Crystal & Space group & Case & Method & Remark & γ_surf [J/m^2] \\
\hline
hexagonal LaAu2Al3 & P6/mmm & (10-10) face & DFT (r2SCAN) & - & 1.1 \\
orthorhombic ThRe2Al10 & Cmcm & (010) face & DFT (r2SCAN) & - & 1.6 \\
tetragonal CuZn2GaTe4 & I-42m & (102) face & DFT (r2SCAN) & - & 0.4 \\
Pr4N3 & R-3m & (01-15) surface & DFT (PBEsol) & - & 1.0 \\
tetragonal V3P & P42/n & (110) face & DFT (r2SCAN) & - & 2.2 \\
tetragonal Mg3VO4 & I4/mmm & (100) face & r²SCAN+U & - & 1.2 \\
triclinic TiTaSbO6 & P-1 & (001) face & DFT (r2SCAN) & - & 0.5 \\
monoclinic Mn3Pd7 & C2/m & (310) face & r²SCAN+rVV10 & - & 2.0 \\
trigonal Bi4In2Se9 & P-3c1 & (01-13) face & r²SCAN+rVV10 & perhaps lowered by a distortion & 0.4 \\
cubic Ca4Bi3 & I-43d & (211) face & DFT (r2SCAN) & - & 0.6 \\
Sc3Te2Se2 & C2/m & (31-1) surface & r²SCAN+rVV10 & - & 0.5 \\
BaSnSb2 & I4/mcm & (312) surface & r²SCAN+rVV10 & - & 0.6 \\
orthorhombic Sn3Te2Se & Pnma & (100) face & r²SCAN+rVV10 & - & 0.2 \\
high-pressure monoclinic NbS3 & - & (20-1) face & r²SCAN+rVV10 & - & 0.3 \\
orthorhombic Rb2TaF7 & Pmmn & (011) face & DFT (r2SCAN) & - & 0.2 \\
AgZnInSe3 & Cm & (001) surface & r²SCAN+rVV10 & - & 0.5 \\
orthorhombic TiW2Re & Immm & (011) face & DFT (r2SCAN) & - & 3.6 \\
tetragonal Y5AuTe4 & I4/m & (110) face & r²SCAN+rVV10 & - & 0.8 \\
Y6Ir5 & Immm & (001) surface & r²SCAN+rVV10 & - & 1.5 \\
Zr3SiC & Cmcm & (130) surface & DFT (r2SCAN) & - & 1.8 \\
tetragonal PbZrO4 & I41/a & (001) face & DFT (r2SCAN) & - & 1.0 \\
TiS & P-6m2 & (10-11) surface & DFT (r2SCAN) & - & 1.6 \\
trigonal SrMg2P2 & P-3m1 & (10-11) face & DFT (r2SCAN) & - & 0.6 \\
Na8Cd & I4/mmm & (101) surface & r²SCAN+rVV10 & - & 0.3 \\